β-Si3N4(0001) with 6.0 Si-H and 6.0 NH per 100 Å², etch step (*N)2(*NH)SiH + H2O(g) → (*N)(*NH)SiH(OH) + *NH (H2O breaking the Si-N back bond (to *N)), in-plane cell area of 1.50 nm² by rev-vdW-DF2//r2SCAN+rVV10 (remark: not checked against measurements) → binding energy of the reactant to the surface (negative if bound) -0.37 eV, product energy relative to the separated reactants 0.69 eV, E(product) − E(separated reactants) at the best site found -0.10 eV
hydroxylated (101) surface of α-cristobalite SiO2, 4.9 OH nm⁻², all single silanols, reaction O-Fe(iPr-amd)* + H2S → O-Fe(SH)* + HiPr-amd (co-reactant's ligand exchange; following O-H* + Fe(iPr-amd)2 → O-Fe(iPr-amd)* + HiPr-amd; the grafted Fe is bonded to one O and one OH of the surface; iPr-amd = N,N'-diisopropylacetamidinato), surface supercell of 1.63 nm² by rev-vdW-DF2//r2SCAN+rVV10 (remark: not checked against measurements) → binding energy before reaction (negative if bound) -0.60 eV, energy change on going from the separated reactants to the separated products 0.23 eV, energy of reaction from isolated reactants to isolated products, at the best site identified 0.12 eV, product-complex energy relative to the separated reactants (products adsorbed, not yet desorbed) -1.51 eV, energy cost of desorbing the gaseous product from the surface 1.74 eV
hydrogen-terminated germanium (111) with one Ge-H bond per top-layer atom, etch step (*Ge)SiH3 + HF(g) → *GeH + SiH3F(g) (HF breaking the last Si-Ge back bond), in-plane cell area of 1.25 nm² by HSE06-D3(BJ)//r2SCAN+rVV10 (remark: not checked against measurements) → binding energy of the reactant to the surface (negative if bound) -0.15 eV, ΣE(isolated products) − ΣE(isolated reactants) -0.59 eV, adsorbed product complex energy with respect to the isolated reactants -0.77 eV, energy required to desorb the volatile reaction product 0.18 eV
AlN(0001) with adsorbed H, reaction AlCH3(g) + H* → AlH(CH3)* (insertion in a surface bond) at a surface Al atom, 0.75 ML H coverage, 1.00 nm² surface cell by ωB97M-V//r2SCAN+rVV10 (remark: not checked against measurements) → binding energy before reaction (negative if bound) -2.95 eV, reaction energy from separated reactants to product -2.68 eV